Computed values

Calculations on MoO6UV in #8 with PET-OMat-S (machine-learned potential) yield a mean atomic volume of 13.2 Å3/atom. With HSE06 hybrid DFT, we obtain for ClLaSe in #62 a calculated direct band gap of 2.098 eV. With MACE-MPA-0 (machine-learned potential), we obtain for HfRhRuZr(110) in #216 (9.1 Å thick film) a specific surface energy of 1.60 J m-2. With r2SCAN meta-GGA, we obtain for neutral gallium on the phosphorus site (GaP) (next to 1 Ga and 3 In) in Ga2In4P3Sb3 in #5 (calculated in a cell of 24 atoms) an average nearest-neighbor outward relaxation at the defect site of 0.048 Å and a max. displacement of host atoms of 0.170 Å. Calculations on Pd5Se in #12 with SevenNet-0 (machine-learned potential) yield a Hill shear modulus of 19.59 GPa, an isotropic Young's modulus in the Voigt–Reuss–Hill (VRH) scheme of 55.95 GPa, a ν_H of 0.428, a longitudinal wave speed c_L in a polycrystal of 3.819 km/s, a polycrystalline shear wave velocity of 1.358 km/s and a θ_D from the mean sound velocity of 182.6 K. With DFT (PBEsol), we obtain for NiRh3(100) in #139 (5.6 Å thick film) a workfunction of 5.07 eV. With DFT-LDA, we obtain for GaIn3Mg4(110) in #123 (4.5 Å thick film) (remark: doubtful) a N(E) within ~0.2 eV of E_F of 0.376 states/eV per atom. With HSE06 hybrid DFT, we obtain for substitutional boron on the silicon site (BSi) (next to 4 Si) in GeSi2 in #53 (1 out of 16) (remark: doubtful: it includes the strain energy of another functional's geometry) a substitution energy E_sub of 1.09 eV. Calculations on Mg2ScZn(100) in #139 (4.5 Å thick film) with r²SCAN+D3(BJ) yield a workfunction of 3.65 eV. With rVV10, we obtain for a free-standing 2D crystal of vanadium trichloride in #12 (thickness 1 layer) a cleaving energy of 0.27 J m-2. Calculations on Ag2KO4Rb in #38 with optPBE-vdW yield an electron effective mass of 1.27 mₑ. With DFT (PBEsol), we obtain for thorium monoselenide(110) in #221 (5.1 Å thick film) a workfunction of 2.71 eV. Calculations on a neutral Si vacancy (site 1 of 6) in Sn3Ge7Si6 in R3m (48-atom cell) with r2SCAN meta-GGA yield an average nearest-neighbor outward relaxation at the defect site of -0.540 Å and a max. displacement of host atoms of 1.846 Å. With Stillinger-Weber (force field), we obtain for Cd2HgS5Zn2 in #8 a mean atomic volume of 22.8 Å3/atom. Calculations on CuNiZr4(101) in #124 (6.0 Å thick film) with HISS+SOC yield a N(E) within ~0.2 eV of E_F of 0.832 states/eV per atom. Calculations on a film, in (001) orientation, of Cu2Y3Zn4 (thickness ≈ 8 Å, indices referred to the ordered cell, Sc substituted for the outermost Y) with HSE06 hybrid DFT yield a calculated band gap E_g of 0.00 eV. With HSEsol, we obtain for FLaO3Se(010) in #2 (13.4 Å thick film) a calculated direct band gap of 5.672 eV. With MACE-MPA-0 (machine-learned potential), we obtain for the (110) surface of CsUAuSe3 in Cmcm (4.0 Å film) a specific surface energy of 0.42 J m-2. With DFT (PBEsol), we obtain for the (010) surface of Mg2RhNiSb2 in Ibam (18.6 Å film) a specific surface energy of 0.69 J m-2. With DFT (PBEsol), we obtain for Ga3Ir2Mg3Rh in #189 an elastic stiffness c44 of 55.51 GPa, a ν_H of 0.313, a longitudinal wave speed c_L in a polycrystal of 4.783 km/s, a polycrystalline shear wave velocity of 2.497 km/s and a θ_D from the mean sound velocity of 334.9 K. With r²SCAN+rVV10, we obtain for a sheet of YFeF6 an E_vac − E_CBM of 5.97 eV. Calculations on Y substituting for Nb in wolframite-type ScNbO4 in P2/c (1 in 4) with r2SCAN meta-GGA yield an a-axis lattice constant of 4.898 Å, a lattice constant b of 5.751 Å, a cell length c of 5.207 Å, a ⟨d_NN⟩ (dopant site, 6-fold coordination) of 2.244 Å and an atomic volume change ΔΩ/Ω_0 of 4.580 %. Calculations on a free-standing 2D crystal of stannic sulfide with DFT-LDA yield a calculated band gap E_g of 1.47 eV. Calculations on substitutional cobalt on the silicon site (CoSi) in γ-pentaniobium trisilicide (1 out of 12) with r²SCAN+rVV10 yield a substitution energy E_sub of 1.83 eV.